When gaseous NbCl5 in the saturated vapor over solid Nb2Cl10 (crystal of discrete molecules packed in P21/c, 2 f.u. in the primitive cell) is calculated with PBE0-D4//rev-vdW-DF2 (remark: the same calculation in rev-vdW-DF2 missed its lab check on differences between like compounds; melting and decomposition are ignored), the mole fraction in the saturated vapor at a total pressure of 1 Torr is 1.
We ran PBE0-D4//rev-vdW-DF2 on gaseous Zn2Cl4 in the saturated vapor over solid ZnCl2 (framework structure, space group I-42d, 2 formula units per primitive cell) (remark: the same calculation in rev-vdW-DF2 missed its lab check on differences between like compounds; melting and decomposition are ignored) and found that its mole fraction in the saturated vapor at a total pressure of 1 Torr is 0.0087.
We ran rev-vdW-DF2 on gaseous Ga2(C8H15N2)2(Et)4 in the saturated vapor over solid Ga2(C8H15N2)2(Et)4 (C8H15N2 has SMILES CCC(C)N=C1CCC[N-]1) (molecular crystal, space group P21/c, Z = 2 in the primitive cell, hypothetical structure based on the Al analogue) (remark: this method missed its lab check on differences between like compounds; melting and decomposition are ignored; this method overstates metal-organics' vapor pressures, on average over tenfold; this functional's sublimation energies depend on the pseudopotentials) and found that its mole fraction in the saturated vapor at a total pressure of 1 Torr is 2e-06.
We ran r²SCAN-D4//rev-vdW-DF2 on gaseous In2(C6H12NO)2(Me)4 in the saturated vapor over solid In2(C6H12NO)2(Me)4 (C6H12NO has SMILES CC([O-])=NC(C)(C)C) (molecular crystal, space group P-1, hypothetical packing copied from the Al analogue) (remark: the same calculation in rev-vdW-DF2 missed its lab check on differences between like compounds; melting and decomposition are ignored; this method overstates metal-organics' vapor pressures, on average over tenfold) and found that its mole fraction in the saturated vapor at a total pressure of 1 Torr is 0.83.